DFT results

Calculations on Zn at the Σ11 (332)[1-10] symmetric tilt grain boundary in fcc Cu (substituting for Cu, 3.34 solute atoms per nm²) with r²SCAN yield a d_min(Zn-Zn) of 2.53 Å, a smallest distance between an zinc atom and any copper atom of 2.54 Å, a Bader charge on the zinc solute of 0.21 e and a normal expansion relative to the clean grain boundary of 0.05 Å.